DFT results

[r2SCAN + Boltzmann transport with a constant mean free path] Ni₁₃Lu₄C₄ in Cmmm, r2SCAN structure, axes c < a < b (remark: this method missed its lab check; a component's sign depends on the scattering that is assumed; the bands' parts of the mean Hall coefficient nearly cancel, so unequal scattering could change even its sign): ordinary low-field Hall coefficient RH for B ∥ a at 295 K (negative for electrons) = -2.37 ×10⁻¹⁰ m³/C, initial slope dρ_H/dB of the ordinary Hall resistivity for B ∥ b at 295 K (negative if electron-like) = 4.58 ×10⁻¹⁰ m³/C, low-field ordinary Hall coefficient RH at 295 K for B ∥ c = -0.045 ×10⁻¹⁰ m³/C, 295 K ordinary Hall coeff. (low field, avg. over directions, − for electrons, + for holes) = 0.724 ×10⁻¹⁰ m³/C
[LAK + Boltzmann transport with a constant mean free path] Cu2Cd Laves phase in P63/mmc, r2SCAN structure (remark: the same calculation in r2SCAN missed its lab check): ordinary low-field Hall coefficient RH for B ∥ a at 295 K (negative for electrons) = -0.656 ×10⁻¹⁰ m³/C, low-field ordinary Hall coefficient RH at 295 K for B ∥ c = -0.672 ×10⁻¹⁰ m³/C, 295 K ordinary Hall coeff. (low field, avg. over directions, − for electrons, + for holes) = -0.661 ×10⁻¹⁰ m³/C
[PBEsol + Boltzmann transport with a constant mean free path] Ag5Pb2O6 in P-31m, r2SCAN structure (remark: the same calculation in r2SCAN missed its lab check): ordinary low-field Hall coefficient RH for B ∥ a at 295 K (negative for electrons) = -7.04 ×10⁻¹⁰ m³/C, low-field ordinary Hall coefficient RH at 295 K for B ∥ c = -12.8 ×10⁻¹⁰ m³/C, 295 K ordinary Hall coeff. (low field, avg. over directions, − for electrons, + for holes) = -8.94 ×10⁻¹⁰ m³/C
[LAK + Boltzmann transport with a constant mean free path] RhLu in Pm3̄m, r2SCAN structure (remark: the same calculation in r2SCAN missed its lab check; the mean Hall coefficient's sign depends on the scattering that is assumed): 295 K ordinary Hall coeff. (low field, − for electrons, + for holes) = 0.567 ×10⁻¹⁰ m³/C
[r2SCAN + Boltzmann transport with a constant mean free path] Sc₅Si₃ in P6₃/mcm, r2SCAN structure (remark: this method missed its lab check): ordinary low-field Hall coefficient RH for B ∥ a at 295 K (negative for electrons) = -3.44 ×10⁻¹⁰ m³/C, low-field ordinary Hall coefficient RH at 295 K for B ∥ c = -11.8 ×10⁻¹⁰ m³/C, 295 K ordinary Hall coeff. (low field, avg. over directions, − for electrons, + for holes) = -6.22 ×10⁻¹⁰ m³/C
[PBEsol + Boltzmann transport with a constant mean free path] RhNb in Pmma, r2SCAN structure, axes b < c < a (remark: the same calculation in r2SCAN missed its lab check): ordinary low-field Hall coefficient RH for B ∥ a at 295 K (negative for electrons) = 0.134 ×10⁻¹⁰ m³/C, initial slope dρ_H/dB of the ordinary Hall resistivity for B ∥ b at 295 K (negative if electron-like) = 2.02 ×10⁻¹⁰ m³/C, low-field ordinary Hall coefficient RH at 295 K for B ∥ c = 0.951 ×10⁻¹⁰ m³/C, 295 K ordinary Hall coeff. (low field, avg. over directions, − for electrons, + for holes) = 1.03 ×10⁻¹⁰ m³/C
[LAK + Boltzmann transport with a constant mean free path] antiperovskite InLa₃N in Pm3̄m, r2SCAN structure (remark: the same calculation in r2SCAN missed its lab check; without dispersion, so weakly bound layers or chains may lie too far apart): 295 K ordinary Hall coeff. (low field, − for electrons, + for holes) = -4.92 ×10⁻¹⁰ m³/C
[r2SCAN + Boltzmann transport with a constant mean free path] NiSi₂P₃ in Imm2, r2SCAN structure, axes a < c < b (remark: this method missed its lab check; so anisotropic that a polycrystal's value can lie far from the mean): ordinary low-field Hall coefficient RH for B ∥ a at 295 K (negative for electrons) = 43.7 ×10⁻¹⁰ m³/C, initial slope dρ_H/dB of the ordinary Hall resistivity for B ∥ b at 295 K (negative if electron-like) = 7.76 ×10⁻¹⁰ m³/C, low-field ordinary Hall coefficient RH at 295 K for B ∥ c = 7.05 ×10⁻¹⁰ m³/C, 295 K ordinary Hall coeff. (low field, avg. over directions, − for electrons, + for holes) = 19.5 ×10⁻¹⁰ m³/C
[HSE06 + Boltzmann transport with a constant mean free path] OsHfP in P6̄2m, r2SCAN structure (remark: the same calculation in r2SCAN missed its lab check; a component's sign depends on the scattering that is assumed; so anisotropic that a polycrystal's value can lie far from the mean): ordinary low-field Hall coefficient RH for B ∥ a at 295 K (negative for electrons) = 0.325 ×10⁻¹⁰ m³/C, low-field ordinary Hall coefficient RH at 295 K for B ∥ c = 18.0 ×10⁻¹⁰ m³/C, 295 K ordinary Hall coeff. (low field, avg. over directions, − for electrons, + for holes) = 6.23 ×10⁻¹⁰ m³/C
[r2SCAN + SOC + Boltzmann transport with a constant relaxation time] ScRuSi in P-62m, r2SCAN structure (remark: the same calculation in r2SCAN missed its lab check on Hall coefficients for a constant mean free path; the mean Hall coefficient's sign depends on the scattering that is assumed; so anisotropic that a polycrystal's value can lie far from the mean): ordinary low-field Hall coefficient RH for B ∥ a at 295 K (negative for electrons) = 9.02 ×10⁻¹⁰ m³/C, low-field ordinary Hall coefficient RH at 295 K for B ∥ c = 17.5 ×10⁻¹⁰ m³/C, 295 K ordinary Hall coeff. (low field, avg. over directions, − for electrons, + for holes) = 11.8 ×10⁻¹⁰ m³/C
[LAK + Boltzmann transport with a constant mean free path] ZnIr₅Mg₂B₂ in P4/mbm, r2SCAN structure (remark: the same calculation in r2SCAN missed its lab check; a component's sign depends on the scattering that is assumed; so anisotropic that a polycrystal's value can lie far from the mean): ordinary low-field Hall coefficient RH for B ∥ a at 295 K (negative for electrons) = 2.38 ×10⁻¹⁰ m³/C, low-field ordinary Hall coefficient RH at 295 K for B ∥ c = -2.59 ×10⁻¹⁰ m³/C, 295 K ordinary Hall coeff. (low field, avg. over directions, − for electrons, + for holes) = 0.725 ×10⁻¹⁰ m³/C
[HSE06 + Boltzmann transport with a constant relaxation time] filled skutterudite Pt₄LaGe₁₂, r2SCAN structure (remark: the same calculation in r2SCAN missed its lab check on Hall coefficients for a constant mean free path): 295 K ordinary Hall coeff. (low field, − for electrons, + for holes) = 0.732 ×10⁻¹⁰ m³/C
[r2SCAN + SOC + Boltzmann transport with a constant mean free path] OsYB₂ in Pnma, r2SCAN structure, axes b < a < c (remark: the same calculation in r2SCAN missed its lab check; a component's sign depends on the scattering that is assumed): ordinary low-field Hall coefficient RH for B ∥ a at 295 K (negative for electrons) = -9.82 ×10⁻¹⁰ m³/C, initial slope dρ_H/dB of the ordinary Hall resistivity for B ∥ b at 295 K (negative if electron-like) = 13.5 ×10⁻¹⁰ m³/C, low-field ordinary Hall coefficient RH at 295 K for B ∥ c = -2.76 ×10⁻¹⁰ m³/C, 295 K ordinary Hall coeff. (low field, avg. over directions, − for electrons, + for holes) = 0.302 ×10⁻¹⁰ m³/C
[HSE06 + Boltzmann transport with a constant relaxation time] CsCl-type PdCa, r2SCAN structure (remark: the same calculation in r2SCAN missed its lab check on Hall coefficients for a constant mean free path): 295 K ordinary Hall coeff. (low field, − for electrons, + for holes) = -3.38 ×10⁻¹⁰ m³/C
[r2SCAN + SOC + Boltzmann transport with a constant relaxation time] HfGeTe in P4/nmm, r2SCAN structure (remark: the same calculation in r2SCAN missed its lab check on Hall coefficients for a constant mean free path; so anisotropic that a polycrystal's value can lie far from the mean): ordinary low-field Hall coefficient RH for B ∥ a at 295 K (negative for electrons) = -1.69 ×10⁻¹⁰ m³/C, low-field ordinary Hall coefficient RH at 295 K for B ∥ c = 2.38 ×10⁻¹⁰ m³/C, 295 K ordinary Hall coeff. (low field, avg. over directions, − for electrons, + for holes) = -0.332 ×10⁻¹⁰ m³/C
[HSE06 + Boltzmann transport with a constant relaxation time] NiYGe in Pnma, r2SCAN structure, axes b < a < c (remark: the same calculation in r2SCAN missed its lab check on Hall coefficients for a constant mean free path): ordinary low-field Hall coefficient RH for B ∥ a at 295 K (negative for electrons) = 6.12 ×10⁻¹⁰ m³/C, initial slope dρ_H/dB of the ordinary Hall resistivity for B ∥ b at 295 K (negative if electron-like) = 0.301 ×10⁻¹⁰ m³/C, low-field ordinary Hall coefficient RH at 295 K for B ∥ c = 3.63 ×10⁻¹⁰ m³/C, 295 K ordinary Hall coeff. (low field, avg. over directions, − for electrons, + for holes) = 3.35 ×10⁻¹⁰ m³/C
[LAK + Boltzmann transport with a constant relaxation time] LaAlSi2 in P-3m1, r2SCAN structure (remark: the same calculation in r2SCAN missed its lab check on Hall coefficients for a constant mean free path; so anisotropic that a polycrystal's value can lie far from the mean): ordinary low-field Hall coefficient RH for B ∥ a at 295 K (negative for electrons) = -0.882 ×10⁻¹⁰ m³/C, low-field ordinary Hall coefficient RH at 295 K for B ∥ c = -5.57 ×10⁻¹⁰ m³/C, 295 K ordinary Hall coeff. (low field, avg. over directions, − for electrons, + for holes) = -2.44 ×10⁻¹⁰ m³/C
[PBEsol + Boltzmann transport with a constant relaxation time] Pt3Ga in P4/mbm, r2SCAN structure (remark: the same calculation in r2SCAN missed its lab check on Hall coefficients for a constant mean free path; the mean Hall coefficient's sign depends on the scattering that is assumed): ordinary low-field Hall coefficient RH for B ∥ a at 295 K (negative for electrons) = 0.309 ×10⁻¹⁰ m³/C, low-field ordinary Hall coefficient RH at 295 K for B ∥ c = 2.50 ×10⁻¹⁰ m³/C, 295 K ordinary Hall coeff. (low field, avg. over directions, − for electrons, + for holes) = 1.04 ×10⁻¹⁰ m³/C
[r2SCAN + Boltzmann transport with a constant relaxation time] Pd₆Ca₅Ge₆ in Im3̄m, r2SCAN structure (remark: this method missed its lab check on Hall coefficients for a constant mean free path; the mean Hall coefficient's sign depends on the scattering that is assumed): 295 K ordinary Hall coeff. (low field, − for electrons, + for holes) = -0.144 ×10⁻¹⁰ m³/C
[LAK + Boltzmann transport with a constant mean free path] CdPd3O4 in Pm-3n, r2SCAN structure (remark: the same calculation in r2SCAN missed its lab check; it has a gap, or nearly one, in some functional, so may be no metal; the mean Hall coefficient's sign depends on the scattering that is assumed): 295 K ordinary Hall coeff. (low field, − for electrons, + for holes) = 16.2 ×10⁻¹⁰ m³/C
[r2SCAN + Boltzmann transport with a constant relaxation time] In₃Ir in Pnma, r2SCAN structure, axes c < a < b (remark: this method missed its lab check on Hall coefficients for a constant mean free path): ordinary low-field Hall coefficient RH for B ∥ a at 295 K (negative for electrons) = 2.21 ×10⁻¹⁰ m³/C, initial slope dρ_H/dB of the ordinary Hall resistivity for B ∥ b at 295 K (negative if electron-like) = 2.94 ×10⁻¹⁰ m³/C, low-field ordinary Hall coefficient RH at 295 K for B ∥ c = 5.42 ×10⁻¹⁰ m³/C, 295 K ordinary Hall coeff. (low field, avg. over directions, − for electrons, + for holes) = 3.52 ×10⁻¹⁰ m³/C
[HSE06 + Boltzmann transport with a constant relaxation time] Ca3Pd2 in R-3, r2SCAN structure (remark: the same calculation in r2SCAN missed its lab check on Hall coefficients for a constant mean free path; a component's sign depends on the scattering that is assumed): ordinary low-field Hall coefficient RH for B ∥ a at 295 K (negative for electrons) = -5.29 ×10⁻¹⁰ m³/C, low-field ordinary Hall coefficient RH at 295 K for B ∥ c = -13.2 ×10⁻¹⁰ m³/C, 295 K ordinary Hall coeff. (low field, avg. over directions, − for electrons, + for holes) = -7.92 ×10⁻¹⁰ m³/C
[HSE06 + Boltzmann transport with a constant relaxation time] SnNiSc in P6̄2m, r2SCAN structure (remark: the same calculation in r2SCAN missed its lab check on Hall coefficients for a constant mean free path; so anisotropic that a polycrystal's value can lie far from the mean): ordinary low-field Hall coefficient RH for B ∥ a at 295 K (negative for electrons) = 2.29 ×10⁻¹⁰ m³/C, low-field ordinary Hall coefficient RH at 295 K for B ∥ c = 6.21 ×10⁻¹⁰ m³/C, 295 K ordinary Hall coeff. (low field, avg. over directions, − for electrons, + for holes) = 3.60 ×10⁻¹⁰ m³/C
[PBEsol + Boltzmann transport with a constant relaxation time] TiCr2 in Fd-3m, r2SCAN structure (remark: the same calculation in r2SCAN missed its lab check on Hall coefficients for a constant mean free path; the mean Hall coefficient's sign depends on the scattering that is assumed): 295 K ordinary Hall coeff. (low field, − for electrons, + for holes) = 0.815 ×10⁻¹⁰ m³/C